DFT results

Crystal, Case, Theory, Remark, Result
"SiOCN glass (H atomic fraction 11%, model stoichiometry Si40O40N18C10H14)", "reaction Si-C + CH3OH → Si-OCH3 + H-C of one molecule with one Si-C bond, at one 1.98 Å bond picked for a low transition state and for a low product, with the attacked Si bonded to 2 O, 1 N and 1 C, and the leaving C to 2 H and 2 Si at angles of 97°, 109° and 140° to the bond", r²SCAN+rVV10, the glass is a bond-switching model, zero-point vibrational energy correction for the pre-reactive complex with respect to the separated molecule and glass 0.14 eV; ΔZPE‡ relative to the separated gas molecule and glass host 0.05 eV; reaction-energy zero-point correction ΔZPE (free gas and pristine glass as reference) 0.08 eV
organosilicate glass (SiCOH) with CH2 as a quarter of its bridges (modelled as Si32C16O48H32), "reaction Si-C + CH3OH → Si-OCH3 + H-C of one molecule with one Si-C bond, at one 1.86 Å bond picked as typical, with the attacked Si bonded to 2 O and 2 C, and the leaving C to 2 H and 2 Si at angles of 108°, 110° and 118° to the bond", r²SCAN+rVV10, the glass is a bond-switching model, zero-point vibrational energy correction for the pre-reactive complex with respect to the separated molecule and glass 0.04 eV; ΔZPE‡ relative to the separated gas molecule and glass host -0.08 eV; reaction-energy zero-point correction ΔZPE (free gas and pristine glass as reference) 0.06 eV
amorphous Si:H at 10 at.% H concentration (cell composition H12Si108), "reaction Si-H + H2S → Si-SH + H2 of one molecule with one Si-H bond, at one 1.5 Å bond picked for a low transition state, with the attacked Si bonded to 1 H and 3 Si, and the leaving H to 1 Si", r²SCAN+rVV10, a learned potential made the glass; other bonds change too; some cells of the glass have a lower form, zero-point vibrational energy correction for the pre-reactive complex with respect to the separated molecule and glass 0.07 eV
non-crystalline La2Hf2O7, "reaction Hf-O + H2 → Hf-H + H-O of one molecule with one Hf-O bond, at one 1.98 Å bond picked for a low transition state, with the attacked Hf bonded to 6 O, and the leaving O to 1 Hf and 2 La at angles of 106° and 128° to the bond", r²SCAN+rVV10, a learned potential made the glass; the energy may include a settling of the glass, zero-point vibrational energy correction for the pre-reactive complex with respect to the separated molecule and glass 0.17 eV